Q: What does SevenNet-0 (machine-learned potential) give for CrGaF₅ (space group Immm, No. 71) ((010) plane strained biaxially by +3%)?
A: The atomic volume is 14.1 Å^3/atom.